DFT results

When Cu replacing Al at the coincidence interface between Al₃Sc(111) and Ru(0001) (one solute atom per 0.87 nm², matched at 3:13 surface cells, rotated by 16.1°, Ru strained by 2.7% and 2.7%) is calculated with r²SCAN (remark: not checked against measurements; an idealized interface, with no sites tried inside the Ru), the segregation energy from a substitutional site in bulk Al3Sc (negative if bound) (most stable site) is 0.14 eV.
We ran r²SCAN on Co substituting for Al at the coincidence interface of Al3Sc(111) with Ta-terminated WC-type TaN(0001) (one solute atom per 0.87 nm², matched at 1:4 surface cells, rotated by 0°, TaN strained by -1.6% and -1.6%) (remark: not checked against measurements; an idealized interface, with no sites tried inside the TaN) and found that its segregation energy from a substitutional site in bulk Al3Sc (negative if bound) (most stable site) is 0.35 eV.
When substitutional Co on the Al sublattice at the Σ3 (112)/[1-10] STGB in L1_2 Al₃Sc (one solute atom per 1.64 nm²) is calculated with PBEsol (remark: not checked against measurements), the segregation energy from a substitutional site in bulk Al3Sc (negative if bound) (most stable site) is -0.36 eV.
When Mn substituting for Al at the coincidence interface of Al3Sc(111) with Ti(0001) (substituting for Al 1.2 Å from the interface plane, one solute atom per 0.87 nm², matched at 1:4 surface cells, rotated by 0°, Ti strained by -1.6% and -1.6%) is calculated with r²SCAN (remark: not checked against measurements; an idealized interface, with no sites tried inside the Ti), the segregation energy from a substitutional site in bulk Al3Sc (negative if bound) is 0.25 eV.